Simulation summary

PBEsol run on Pb4SnSe5 (space group C2/m), (110) surface, 8.1 Å film finished: electron affinity = 3.81 eV
HSE06 run on ordered Rb0.5K2.5P (11-20) surface (space group P3m1, #156), t_film = 5.7 Å finished: electron affinity = 1.63 eV
LDA run on Mg5CdS6 (010) surface (space group C2/m, #12), t_film = 11.1 Å finished: electron affinity = 3.82 eV
HSEsol run on In2GaPSb2 (11-20) surface (space group P3m1, #156), t_film = 8.7 Å finished: electron affinity = 3.78 eV